First-principles data

compound & system & theory & remark & core-level Ga 2p binding-energy shift (relative to its element's mean in the defect-free film) [eV] \\
\hline
low-density amorphous InGaZnO4 (5.53 g/cm³) & Ga atom (neighbours O at 1.85, 1.89, 1.92 and 2.04 Å; H at 1.68 Å; nearest metal In at 2.98 Å; 1.68 Å from the defect) at an O vacancy holding one H (charge +1; as H on metal; the missing O was bonded to 3 In and 1 Ga; nearest metals Ga at 1.9 Å, In at 2.3 Å, In at 2.4 Å, In at 2.5 Å and In at 3.0 Å) & LAK ΔSCF on r2SCAN geometries & not checked against measurements; a learned potential made the glass; without the cell's charged background, about 0.2 eV higher per unit of positive charge & -0.16 \\